First-principles data

At the LC-ωPBE-D3(BJ)/SMD//B3LYP-D4 with no outer waters level, the aqueous conversion of [VO2(C2O4)(H2O)]⁻ (distorted trigonal bipyramidal, singlet, ligand bound by 2 carboxyl O) to [VO(C2O4)(OH)2(H2O)]⁻ (octahedral, singlet, ligand bound by 2 carboxyl O) (balanced by liquid water; ligand, in any protonation state: oxalate) (remark: not checked against measurements) shows a standard Gibbs energy change at 25 °C of 16.4 kJ/mol. At the LC-ωPBE-D3(BJ)/SMD//B3LYP-D4 with no outer waters level, the aqueous conversion of [Cu(C4H4O6)(H2O)3] (octahedral, doublet, ligand bound by 1 alcohol OH and 2 carboxyl O, protonated at alcohol O and coordinated alcohol O) to [Cu(C4H4O6)(H2O)2] (square pyramidal, doublet, ligand bound by 1 alcohol OH and 2 carboxyl O, protonated at alcohol O and coordinated alcohol O) (balanced by liquid water; ligand, in any protonation state: L-tartrate) (remark: not checked against measurements) shows a standard Gibbs energy change at 25 °C of -1.5 kJ/mol. At the LC-ωPBE-D3(BJ)/SMD//B3LYP-D4 with no outer waters level, the aqueous conversion of [FeF2(OH)(H2O)3] (distorted octahedral, sextet) to [FeF2(OH)(H2O)] (tetrahedral, sextet) (atom balance closed with H2O(liq)) (remark: not checked against measurements) shows a standard Gibbs energy change at 25 °C of -2.9 kJ/mol. According to r²SCAN-D4/SMD//B3LYP-D4 with no outer waters, the aqueous conversion of [Ru(NH2OH)3(H2O)3]³⁺ (octahedral, doublet, ligand bound by 2 O on N and 1 amine N, protonated at O on N and amine N ×2) to [Ru(NH2OH)3(H2O)3]³⁺ (octahedral, doublet, ligand bound by 1 O on N and 2 amine N, protonated at O on N ×2 and amine N) (ligand, in any protonation state: hydroxylamine) (remark: not checked against measurements) has a standard Gibbs energy change at 25 °C of -4.0 kJ/mol. At the ωB97M-V/SMD//B3LYP-D4 with no outer waters level, the aqueous conversion of [Cu(HO2)(H2O)4]⁺ (square pyramidal, doublet, ligand bound by 1 O, protonated at O) to [Cu(HO2)(H2O)5]⁺ (octahedral, doublet, ligand bound by 1 O, protonated at O) (balanced by liquid water; ligand, in any protonation state: peroxide) (remark: not checked against measurements) shows a standard Gibbs energy change at 25 °C of 5.6 kJ/mol. According to LC-ωPBE-D3(BJ)/SMD//B3LYP-D4 with no outer waters, the aqueous conversion of [InCl5(H2O)]²⁻ (octahedral, singlet) to [InCl5]²⁻ (trigonal bipyramidal, singlet) (atom balance closed with H2O(liq)) (remark: not checked against measurements) has a standard Gibbs energy change at 25 °C of -11.4 kJ/mol. At the PBE0-D3(BJ)/SMD//B3LYP-D4 with no outer waters level, the aqueous conversion of [MoOCl2(H2O)3] (distorted octahedral, singlet) to [MoCl2(OH)2(H2O)2] (octahedral, triplet) (atom balance closed with H2O(liq)) (remark: not checked against measurements) shows a standard Gibbs energy change at 25 °C of -17.3 kJ/mol. According to ωB97M-V/SMD//B3LYP-D4 with 12 explicit outer waters and a learned potential's vibrations, the aqueous conversion of [Hf(C3H2O4)2(H2O)3] (capped trigonal prismatic, singlet, ligand bound by 4 carboxyl O) to [Hf(C3H2O4)(C3H3O4)(OH)(H2O)2] (pentagonal bipyramidal, singlet, ligand bound by 4 carboxyl O, protonated at carboxyl O) (balanced by liquid water; ligand, in any protonation state: malonate) (remark: not checked against measurements; unsure by about 10 kJ/mol) has a standard Gibbs energy change at 25 °C of 47.0 kJ/mol. According to PBE0-D3(BJ)/SMD//B3LYP-D4 with no outer waters, the aqueous conversion of [VOCl2(OH)(H2O)2] (distorted octahedral, singlet) to [VOCl2(OH)(H2O)] (square pyramidal, singlet) (atom balance closed with H2O(liq)) (remark: not checked against measurements) has a standard Gibbs energy change at 25 °C of 2.4 kJ/mol. According to LC-ωPBE-D3(BJ)/SMD//B3LYP-D4 with no outer waters, the aqueous conversion of [NbO(C5H7O2)(OH)2(H2O)] (distorted octahedral, singlet, ligand bound by 2 carbonyl O) to [NbO(C5H7O2)(OH)2] (square pyramidal, singlet, ligand bound by 2 carbonyl O) (balanced by liquid water; ligand, in any protonation state: acetylacetonate) (remark: not checked against measurements) has a standard Gibbs energy change at 25 °C of 8.1 kJ/mol. According to PBE0-D3(BJ)/SMD//B3LYP-D4 with no outer waters, the aqueous conversion of [BiF3(H2O)2] (distorted square pyramidal, singlet) to [BiF3] (trigonal pyramidal, singlet) (balanced by liquid water) (remark: not checked against measurements) has a standard Gibbs energy change at 25 °C of -1.2 kJ/mol. According to ωB97M-V/SMD//B3LYP-D4 with no outer waters, the aqueous conversion of [Al(C2O4)(OH)(H2O)3] (octahedral, singlet, ligand bound by 2 carboxyl O) to [Al(C2O4)(OH)(H2O)2] (trigonal bipyramidal, singlet, ligand bound by 2 carboxyl O) (balanced by liquid water; ligand, in any protonation state: oxalate) (remark: not checked against measurements) has a standard Gibbs energy change at 25 °C of 10.9 kJ/mol. According to r²SCAN-D4/SMD//B3LYP-D4 with no outer waters, the aqueous conversion of [TiF5(H2O)]²⁻ (octahedral, doublet) to [TiF5]²⁻ (trigonal bipyramidal, doublet) (atom balance closed with H2O(liq)) (remark: not checked against measurements) has a standard Gibbs energy change at 25 °C of 6.0 kJ/mol. At the ωB97M-V/SMD//B3LYP-D4 with no outer waters level, the aqueous conversion of [Ti(C2H4NO2)2(OH)2] (distorted octahedral, singlet, ligand bound by 2 amine N and 2 carboxyl O) to [TiO(C2H4NO2)2] (square pyramidal, singlet, ligand bound by 2 amine N and 2 carboxyl O) (balanced by liquid water; ligand, in any protonation state: glycinate) (remark: not checked against measurements) shows a standard Gibbs energy change at 25 °C of 24.9 kJ/mol. At the r²SCAN-D4/SMD//B3LYP-D4 with no outer waters level, the aqueous conversion of [In(C2H7NO)(H2O)4]³⁺ (octahedral, singlet, ligand bound by 1 alcohol OH and 1 amine N, protonated at coordinated alcohol O) to [In(C2H8NO)(OH)(H2O)4]³⁺ (octahedral, singlet, ligand bound by 1 alcohol OH, protonated at amine N and coordinated alcohol O) (balanced by liquid water; ligand, in any protonation state: ethanolamine) (remark: not checked against measurements) shows a standard Gibbs energy change at 25 °C of -1.1 kJ/mol. According to r²SCAN-D4/SMD//B3LYP-D4 with no outer waters, the aqueous conversion of [CuF2(H2O)4] (octahedral, doublet) to [CuF2(H2O)2] (square planar, doublet) (balanced by liquid water) (remark: not checked against measurements) has a standard Gibbs energy change at 25 °C of -1.4 kJ/mol.